{"formula": "m-HfO₂", "case": "tin-titanium pair (Sn_Hf–Ti_Hf), charge +1, spin 1/2, about C1 symmetry, nucleus: O with 3 Hf at 2.15 to 2.24 Å and 1 Ti at 2.24 Å, 2.83 Å from the atom with the most spin", "xc": "hybrid DFT (HSE06)", "PAW-sphere p spin population of the atom [electrons]": 0.017}
{"formula": "HfZrO₄", "sg": "Pc", "case": "aluminum-tantalum pair (Al_Zr–Ta_Hf), polar orthorhombic phase, Hf and Zr in alternate (001) planes, charge -1, spin 1/2, about C1 symmetry, nucleus: O with 2 Zr at 2.03 to 2.17 Å and 1 Hf at 2.11 Å, 3.58 Å from the atom with the most spin", "xc": "hybrid DFT (HSE06)", "PAW-sphere p spin population of the atom [electrons]": 0.004}
{"formula": "α-Al₂O₃", "case": "magnesium-magnesium pair (Mg_Al–Mg_Al), charge 0, spin 1, about Ci symmetry, nucleus: O with 2 Al at 1.84 to 1.96 Å and 2 Mg at 2.01 to 2.25 Å, with the most spin, mean of 2 alike", "xc": "hybrid DFT (HSE06)", "PAW-sphere p spin population of the atom [electrons]": 0.595}
{"formula": "alpha-GaN", "case": "oxygen-vacancy pair (O_N–V_N), charge +1, spin 1/2, about Cs symmetry, nucleus: N with 4 Ga at 1.94 to 1.97 Å, 1.96 Å from the atom with the most spin, mean of 2 alike", "xc": "hybrid DFT (HSE06)", "PAW-sphere p spin population of the atom [electrons]": 0.013}
{"formula": "MgO", "sg": "Fm-3m", "case": "B on Mg's site next to a vacancy of O, charge +2, spin 1/2, about Cs symmetry, nucleus: O with 6 Mg at 2.05 to 2.12 Å, 2.1 Å from the atom with the most spin, mean of 2 alike", "xc": "hybrid DFT (HSE06)", "PAW-sphere p spin population of the atom [electrons]": 0.017}
{"formula": "h-BN", "sg": "P6₃/mmc", "case": "boron-magnesium pair (B_N–Mg_B), at the measured lattice, charge 0, spin 1/2, about C1 symmetry, nucleus: N with 3 B at 1.42 to 1.47 Å, 2.72 Å from the atom with the most spin", "xc": "hybrid DFT (HSE06)", "PAW-sphere p spin population of the atom [electrons]": 0.022}
{"formula": "zircon-type HfSiO₄", "case": "vanadium replacing hafnium, charge -2, spin 3/2, about C2v symmetry, nucleus: O with 1 Si at 1.59 Å and 1 Hf at 2.00 Å, 2.74 Å from the atom with the most spin, mean of 2 alike", "xc": "hybrid DFT (HSE06)", "PAW-sphere p spin population of the atom [electrons]": 0.007}
{"formula": "sinoite (Si₂N₂O)", "case": "boron-nitrogen pair (B_Si–N_O), charge 0, spin 1, about C1 symmetry, nucleus: N with 3 Si at 1.71 to 1.73 Å, 2.79 Å from the atom with the most spin", "xc": "hybrid DFT (HSE06)", "PAW-sphere p spin population of the atom [electrons]": 0.028}
{"formula": "β-Si3N4", "sg": "P63/m", "case": "Al on Si's site next to B on Si's site, charge -1, spin 1/2, about Cs symmetry, nucleus: N with 1 B at 1.63 Å, 1 Si at 1.78 Å and 1 Al at 1.90 Å, with the most spin", "xc": "hybrid DFT (HSE06)", "PAW-sphere p spin population of the atom [electrons]": 0.514}
{"formula": "2H-AlN", "case": "yttrium-zinc pair (Y_Al–Zn_Al), charge +1, spin 1, about C1 symmetry, nucleus: N with 2 Al at 1.87 to 1.93 Å, 1 Zn at 1.96 Å and 1 Y at 2.18 Å, with the most spin", "xc": "hybrid DFT (HSE06)", "PAW-sphere p spin population of the atom [electrons]": 0.435}
{"formula": "low quartz (SiO₂)", "case": "boron-sulfur pair (B_Si–S_O), charge +2, spin 1/2, about C1 symmetry, nucleus: O with 2 Si at 1.62 Å, 2.83 Å from the atom with the most spin", "xc": "hybrid DFT (HSE06)", "PAW-sphere p spin population of the atom [electrons]": 0.021}
{"formula": "tetragonal rutile SnO₂", "case": "cadmium replacing tin, charge +1, spin 3/2, about C1 symmetry, nucleus: O with 2 Sn at 2.02 to 2.06 Å and 1 Cd at 2.14 Å, 2.76 Å from the atom with the most spin", "xc": "hybrid DFT (HSE06)", "PAW-sphere p spin population of the atom [electrons]": 0.180}
{"formula": "rutile TiO2", "sg": "P42/mnm", "case": "Cr on Ti's site, charge +1, spin 1/2, about C1 symmetry, nucleus: O with 1 Cr at 1.90 Å and 2 Ti at 1.92 to 2.07 Å, 1.9 Å from the atom with the most spin", "xc": "hybrid DFT (HSE06)", "PAW-sphere p spin population of the atom [electrons]": -0.009}
{"formula": "monoclinic Ga₂O₃", "case": "sulfur-zinc pair (S_O–Zn_Ga), charge 0, spin 1/2, on the Ga site with 4 O at a mean 1.84 Å and the O site with 3 Ga at a mean 1.91 Å, about Cs symmetry, nucleus: O with 3 Ga at 1.84 to 1.94 Å, 3.08 Å from the atom with the most spin, mean of 2 alike", "xc": "hybrid DFT (HSE06)", "remark": "this charge is never the stable one", "PAW-sphere p spin population of the atom [electrons]": 0.015}
{"formula": "monoclinic ZrO₂", "case": "technetium replacing zirconium, charge -1, spin 1, about C1 symmetry, nucleus: O with 3 Zr at 2.09 to 2.16 Å, 2.71 Å from the atom with the most spin", "xc": "hybrid DFT (HSE06)", "PAW-sphere p spin population of the atom [electrons]": 0.024}
{"formula": "bixbyite In2O3", "sg": "Ia-3", "case": "Al on In's site next to Zn on In's site, charge 0, spin 1/2, on the In site with 6 O at a mean 2.18 Å and the In site with 6 O at a mean 2.19 Å, about C1 symmetry, nucleus: O with 1 Al at 1.99 Å and 2 In at 2.24 to 2.35 Å, with the most spin", "xc": "hybrid DFT (HSE06)", "remark": "a lower, rearranged state exists", "PAW-sphere p spin population of the atom [electrons]": 0.657}